DFT results

According to self-consistent phonons (a learned potential corrected by r²SCAN+U, on DFT's structure as the potential relaxed it when warm), KNaNiF6 (space group F-43m) (temperature: 300) has a SCPH static frequency of the lowest-lying superlattice phonon at 300 K (ML potential corrected to the r2SCAN+U level) of 28 cm^-1, a static frequency ω of the lowest-lying zone-boundary phonon that doubles the unit cell, calculated by SCPH at 300 K with a potential corrected to the r2SCAN+U level of 28 cm^-1, a lowest zone-center optical mode's static frequency at 300 K from SCPH with an MLIP corrected to r2SCAN+U of 29 cm^-1, a degree of anharmonicity σ at 300 K (SCPH, potential corrected to r2SCAN+U) of 0.29, a SCPH crystal volume at T = 300 K (r2SCAN+U-corrected ML potential) of 13.85 Å3/atom and a F$_{vib}$ at 300 K (SCPH, r2SCAN+U-corrected MLIP) of 5.6 meV per atom.